## OH-terminated m-HfO<sub>2</sub>(-111) (terminal OH: 2.3 nm⁻², bridging OH: 2.3 nm⁻²), surface O atom (bonded to Hf, and to Hf of the adsorbate; accepting an H bond from O; 0.2 Å above the adsorbate-free surface's top heavy atom) beside the adsorbed product of the step (O)2Hf(NMe2)2* + H2O → (O)2Hf(NMe2)(OH)* + HNMe2 (earlier: Hf(NMe2)4 binds at O-H and loses NMe2 as HNMe2, then the grafted group loses NMe2 as HNMe2 to another O-H), coverage = 0.76/nm2
PBEsol ΔSCF on r²SCAN+rVV10 geometries results
remark: its lab check passed, but had no case like this; the product may have lower forms
BE(O 1s) relative to E<sub>vac</sub> of the surface prior to adsorption (single-line experimental calibration): 534.53 eV
O 1s chemical shift referenced to the substrate's own O 1s line: -0.82 eV

## α-cristobalite SiO<sub>2</sub>(101) surface with 4.9 single silanol groups per nm², surface O atom (bonded to Si, and to Si of the adsorbate; 0.1 Å above the adsorbate-free surface's top heavy atom) beside the adsorbed product of the step O-H* + SiMe3(OEt) → O-SiMe2(OEt)* + CH4, coverage = 0.61/nm2
PBEsol ΔSCF on r²SCAN+rVV10 geometries results
remark: its lab check passed, but had no case like this; the product may have lower forms
BE(O 1s) relative to E<sub>vac</sub> of the surface prior to adsorption (single-line experimental calibration): 537.96 eV
O 1s chemical shift referenced to the substrate's own O 1s line: 0.02 eV

## clean α-Al<sub>2</sub>O<sub>3</sub>(0001), surface O atom (bonded to 2 Al, and to Si of the adsorbate; 0.2 Å above the adsorbate-free surface's top heavy atom) beside intact adsorbed trisilylamine, coverage = 0.73/nm2
HSE06 ΔSCF on r²SCAN+rVV10 geometries results
remark: its lab check passed, but had no case like this; at best metastable, as a reacted form is lower
BE(O 1s) relative to E<sub>vac</sub> of the surface prior to adsorption (single-line experimental calibration): 537.00 eV
O 1s chemical shift referenced to the substrate's own O 1s line: 1.76 eV